| compound | symmetry | system | theory | remark | result |
|---|---|---|---|---|---|
| AgPd₂Zr (110) | P4/mmm | 4.8 Å thick layer | HSE | - | density of states within about 0.2 eV of the Fermi level 0.336 states/eV per atom |
| FeMn₂Hf₃ | P4/mmm | - | r²SCAN | - | density of states within about 0.2 eV of the Fermi level 0.721 states/eV per atom; spin polarisation near the Fermi level -70.95 %; largest spin moment on one atom 1.201 μB |
| HgSn3SbP | P21/m | (010) surface, 6.0 Å film | GAM | - | density of states within about 0.2 eV of the Fermi level 0.242 states/eV per atom |
| GaIr₂TiLa | I4̄m2 | - | OFR2 | - | density of states within about 0.2 eV of the Fermi level 0.807 states/eV per atom |
| MoIr3Al2 | P4/mmm | (110) surface, 6.1 Å film | HSE | - | density of states within about 0.2 eV of the Fermi level 0.453 states/eV per atom |
| FeTlS₂ | C2/m | - | GGA-PBEsol | not the ground state; doubtful | density of states within about 0.2 eV of the Fermi level 0.568 states/eV per atom |
| ZrHfCSi | - | slab model of the (110) surface, ~12 Å thick, indexed on the ordered crystal's axes, outermost Si replaced by Ge | MS-B86bl | - | density of states within about 0.2 eV of the Fermi level 0.214 states/eV per atom |
| NiRhP (101̄0) | P6̄2m | 20.4 Å thick layer | vdW-DF3-opt1 | - | density of states within about 0.2 eV of the Fermi level 0.545 states/eV per atom |
| NbMo4 | I4/m | (101) surface, 8.6 Å film | GGA-PBEsol | - | density of states within about 0.2 eV of the Fermi level 0.805 states/eV per atom |
| WTaTi (112̄0) | P3m1 | 11.3 Å thick layer | HSE | - | density of states within about 0.2 eV of the Fermi level 0.778 states/eV per atom |
| SnGaHf₄N₂ (112̄0) | P6̄m2 | 4.8 Å thick layer | WC | - | density of states within about 0.2 eV of the Fermi level 0.594 states/eV per atom |
| CuPt₃Y₂ (101̄0) | P6₃/mmc | 14.1 Å thick layer | r²SCAN | - | density of states within about 0.2 eV of the Fermi level 0.523 states/eV per atom |
| PbYb | P4/mmm | - | LDA | doubtful | density of states within about 0.2 eV of the Fermi level 0.418 states/eV per atom; mean Fermi velocity 9.343 10⁵ m/s |
| CrW₄V₅ (101) | P4/mmm | 11.8 Å thick layer | r²SCAN+rVV10 | - | density of states within about 0.2 eV of the Fermi level 0.851 states/eV per atom |
| ZnTi₂N MAX phase (101̄0) | - | 5.2 Å thick layer | r²SCAN | - | density of states within about 0.2 eV of the Fermi level 0.719 states/eV per atom |
| Zn₂Zr₃La₂ (112̄0) | R3m | 5.1 Å thick layer | r²SCAN+SOC | - | density of states within about 0.2 eV of the Fermi level 1.125 states/eV per atom |
| Ga₂IrZr | Cmcm | - | GGA-PBEsol | - | density of states within about 0.2 eV of the Fermi level 0.419 states/eV per atom; shear modulus (Hill average) 62.59 GPa; Young's modulus (Hill average) 166.5 GPa; Poisson's ratio (Hill average) 0.331; longitudinal speed of sound in a polycrystal 4.794 km/s; transverse speed of sound in a polycrystal 2.412 km/s |
| RhIrBaB₂ (100) | I4̄m2 | 3.9 Å thick layer | HSE | doubtful | density of states within about 0.2 eV of the Fermi level 0.467 states/eV per atom |
| ordered Hf₀.₅Ti₀.₅Ge₂ (110) | C2/m | 11.8 Å thick layer | HSE | - | density of states within about 0.2 eV of the Fermi level 0.451 states/eV per atom |
| Mo₆Ta₅Hf (001) | Immm | 13.6 Å thick layer | GGA-PBEsol | - | density of states within about 0.2 eV of the Fermi level 0.909 states/eV per atom |
| Sn₂Au₃Pd₂ (010) | C2/m | 5.2 Å thick layer | HSE12s | - | density of states within about 0.2 eV of the Fermi level 0.395 states/eV per atom |
| SrPtAs | I41md | - | GGA-PBEsol | - | density of states within about 0.2 eV of the Fermi level 0.382 states/eV per atom |
| HfTi2C2 | R-3m | (11-20) surface, 7.9 Å film | r²SCAN | - | density of states within about 0.2 eV of the Fermi level 0.607 states/eV per atom |
| ZnCu₂Au (100) | I4̄m2 | 5.6 Å thick layer | HSE | - | density of states within about 0.2 eV of the Fermi level 0.241 states/eV per atom |
| Al₉Nb₂Ta (100) | C2/m | 12.8 Å thick layer | TASK | - | density of states within about 0.2 eV of the Fermi level 0.550 states/eV per atom |
| RuLaGe (100) | P4/nmm | 12.9 Å thick layer | LDA | - | density of states within about 0.2 eV of the Fermi level 0.770 states/eV per atom |
| Mg2CuNiGe2 | Ibam | (010) surface, 12.3 Å film | OFR2 | - | density of states within about 0.2 eV of the Fermi level 0.554 states/eV per atom |
| Zn2In3 | - | (100) film, about 11 Å thick, with Al for the outermost In | EV93 | doubtful | density of states within about 0.2 eV of the Fermi level 0.472 states/eV per atom |
| NbZnF₆ | R3̄ | - | r²SCAN | - | density of states within about 0.2 eV of the Fermi level 1.562 states/eV per atom |
| IrPtNi2Al4 | I4mm | - | r²SCAN | - | density of states within about 0.2 eV of the Fermi level 0.435 states/eV per atom |
| IrB₃ (112̄0) | P6̄m2 | 4.4 Å thick layer | SG4 | - | density of states within about 0.2 eV of the Fermi level 0.451 states/eV per atom |
| TaNb4Mo5 | P4/mmm | (110) surface, 4.5 Å film | r²SCAN+SOC | - | density of states within about 0.2 eV of the Fermi level 1.312 states/eV per atom |